Cu5Si (P-62m); DFT-LDA; N(E) within ~0.4 eV of EF 0.321 states/eV per atom
ordered Sn0.25Ge0.75Se0.75Te0.25 (R3m), Sn-site Cu, 1-in-4 replacement; DFT (PBEsol) (remark: doubtful: it relaxed to a cell whose proportions differ from the given one's by over 8%); energy of substitution 0.9 eV
LaNiGe2 (Cmcm), (001) surface, 6.3-Å-thick slab; PET-OMat-S (machine-learned potential); surface energy 1.1 J/m²
FeRh2Al3 (P4/mmm), neutral vacancy on the Rh sublattice, 24 atoms per supercell; DFT (r2SCAN); mean outward relaxation of the nearest neighbours around the defect -0.009 Å; maximum atomic displacement in the host lattice 0.025 Å
W2TiMoTe8 (P3m1), W-site Ta (site 1 of 2), 1-in-6 replacement; r²SCAN+rVV10; N(E) within ~0.4 eV of EF 0.320 states/eV per atom
Fe2Co3Ni3 (P-1); PBEsol+DMFT; computed band gap 0.0 eV
ordered Mg0.5Cd0.5S (Pmc21), (010) surface, 14.1-Å-thick slab; HISS+SOC; computed direct band gap 3.776 eV
SrCuTaS4 (P21/m), (010) surface, 8.3 Å film; DFT (r2SCAN); electron affinity χ 3.6 eV
Cs2PdTeO6 (P-3m1), (11-20) surface, 12.8-Å-thick slab; DFT (r2SCAN); electron affinity χ 4.2 eV
SbSe2 (C2/m), 2D form, thickness 1 layer; HSE06+D3; computed band gap 1.7 eV
Sc4RhPd3 (P4/mmm); DFT (r2SCAN); N(E) within ~0.4 eV of EF 0.615 states/eV per atom
K2AgCoH6 (P-3m1), neutral K vacancy, 30-atom cell; DFT-LDA; total spin moment per cell 1 μB; largest atomic spin magnetic moment 0.329 μB